Computed values

| compound | symmetry | system | method | remark | lowest zone-centre optic mode frequency (negative when imaginary) [cm⁻¹] |
|---|---|---|---|---|---|
| tetragonal Ni2PdAu | I-4m2 | - | EAM (force field) | - | 125.9 |
| orthorhombic ordered Ta0.5Nb0.5C | Imm2 | - | PET-OMAD-S (machine-learned potential) | - | 160.0 |
| monoclinic Zr2LaNaO6 | Cm | - | SevenNet-0 (machine-learned potential) | - | -61.41 |
| trigonal HgMg2O3 | P-3m1 | - | MACE-MPA-0 (machine-learned potential) | - | 27.47 |
| monoclinic B6AsSb5 | Cm | - | MACE-MPA-0 (machine-learned potential) | - | 87.88 |
| hexagonal TaSiC2 | P6_3mc | - | PET-OMat-S (machine-learned potential) | - | 50.26 |
| 3R-MoSe2 | - | -1.5% (0001) biaxial strain | GFN1-xTB (tight binding) | doubtful: it relaxed to a cell whose proportions differ from the given one's by over 8% | 134.2 |
| alpha-GeTe | R3m | +1% (0001) biaxial strain | DFT-PBEsol | - | 58.80 |